Computed values

- tricalcium silicate (space group No. 186), neutral vacancy on the O sublattice (site 3 of 3), 36 atoms per supercell, pure elements as reference: GGA-PBEsol ΔE_f 5.9 eV
- CuAsO4 (space group No. 82), neutral H interstitial, supercell of 24 atoms: r²SCAN total spin moment m_s of the cell 1 Bohr magnetons, maximum spin magnetic moment on a single atom 0.686 Bohr magnetons
- ScCuSe2 (space group No. 156), (11-20)-oriented surface, 7.8 Å thick layer: r²SCAN E_vac − E_CBM 3.7 eV
- SrCa4Au2 (space group P21/m), (100) surface, 7.6 Å film: r²SCAN work function Φ 3.0 eV